Computed values

crystal	system	functional	remark	result
β-trisilicon tetranitride	pair made of oxygen substituting for nitrogen and phosphorus substituting for silicon, charge -1, spin 1/2, on the N site with 3 Si at a mean 1.73 Å, about C1 symmetry, nucleus: N with 2 Si at 1.73 to 1.74 Å and 1 P at 1.76 Å, 1.76 Å from the atom with the most spin	HSE	this charge is never the stable one	isotropic ¹⁴N hyperfine coupling a 0.82 MHz; axial ¹⁴N hyperfine coupling b (A∥ = a + 2b) 2.48 MHz; quadrupole coupling eQVzz/h of ¹⁴N -2.87 MHz; field-gradient asymmetry η 0.52; net spin on the atom (in its Voronoi cell) 0.054 electrons; net s spin on the atom (in its PAW sphere) 0.001 electrons
GaN (gallium mononitride)	pair made of oxygen substituting for nitrogen and a gallium vacancy defect, charge +1, spin 3/2, about Cs symmetry, nucleus: N with 3 Ga at 1.93 to 1.94 Å, with the most spin, mean of 3 alike	PBEsol on HSE06 geometries	a state with opposed spins is lower; the ground state is unsure	isotropic ¹⁴N hyperfine coupling a 7.73 MHz; axial ¹⁴N hyperfine coupling b (A∥ = a + 2b) 10.3 MHz; quadrupole coupling eQVzz/h of ¹⁴N 2.87 MHz; net spin on the atom (in its Voronoi cell) 0.703 electrons